Calculated properties

C4H9Cl2N3Pt [C2/c, no. 15]; r²SCAN+rVV10; mean Bader charge (Pt) 0.74 e; mean Bader charge (C) 0.60 e; mean Bader charge (N) -1.27 e; mean Bader charge (H) 0.20 e; mean Bader charge (Cl) -0.58 e
Nd2W2O13Te2 [P-1, no. 2]; DFT (r2SCAN); mean Bader charge (Nd) 2.34 e; mean Bader charge (W) 3.07 e; mean Bader charge (Te) 2.39 e; mean Bader charge (O) -1.20 e
BaTlCs2Br5 [Cmc2_1, no. 36]; r²SCAN+rVV10; mean Bader charge (Cs) 0.85 e; mean Bader charge (Tl) 0.64 e; mean Bader charge (Ba) 1.55 e; mean Bader charge (Br) -0.78 e
Ga4MgO7 [C2/c, no. 15]; DFT (r2SCAN); mean Bader charge (Mg) 1.77 e; mean Bader charge (Ga) 1.95 e; mean Bader charge (O) -1.37 e